Calculated properties

We ran r2SCAN on HSE06 geometries on substitutional Ti on the Hf site complexed with a missing O atom in HfSiO₄ [I4₁/amd, No. 141] (charge +1, spin 1/2, about Cs symmetry, nucleus: Ti with 7 O at 2.02 to 2.50 Å, part of the defect and with the most spin) (remark: transition-metal guests' couplings missed their lab check; much of the isotropic part may be the PAW potential's error; the orbital term is left out, and may be large; in a test radical the isotropic part was over 25% off the all-electron value) and found that its A_iso(⁴⁷Ti) is 23.9 MHz.
We ran HSE06 on substitutional Rh on the La site in hexagonal La₂O₃ (remark: this charge state isn't settled) and found that its shortest Rh–O bond length, q = +6 is 1.87 Å, its Δr(Rh) from the lattice site, q = +6 is 0.59 Å, its shortest Rh–O bond length, q = +5 is 1.90 Å and its Δr(Rh) from the lattice site, q = +5 is 0.50 Å.
When an interstitial Pt impurity in hydrogenated silicon nitride dielectric (amorphous SiN:H, [H] = 20 at.%) (charge q = +3, EF − E_VBM = Eg/2, mean of the per-cell minimum-energy sites) is calculated with HSE06 on r2SCAN geometries (remark: not checked against measurements; the glass is a bond-switching model; charge or spin leaves the guest in some cells; the guest binds to a flaw of the glass in some cells), the solution energy with a gas-phase Pt atom as reference is 0.87 eV.
We ran HSE06 on an O vacancy near the SiO₂/Si(001) interface (model 2) (1.4 Å into the Si from interface 1, total charge 0, reaction: Si-Si + HCl → Si-Cl + H-Si) (remark: one path at one site in one model; may include a change elsewhere in the stack; not checked against measurements) and found that its barrier for the forward reaction is 1.54 eV, its backward barrier is 1.46 eV and its reaction energy, ΔE is 0.08 eV.